[ωB97X-D3(BJ)] TS of the ligand exchange TaHF4(g) + SiH4(g) → TaH2F3(g) + SiH3F(g), singlet pathway: Ta-F distance (breaking bond) = 2.10 Å, Ta-F Mayer bond order (breaking bond) = 0.46, Si-H distance (breaking bond) = 1.72 Å, Si-H Mayer bond order (breaking bond) = 0.41, Ta-H distance (forming bond) = 1.87 Å, Ta-H Mayer bond order (forming bond) = 0.53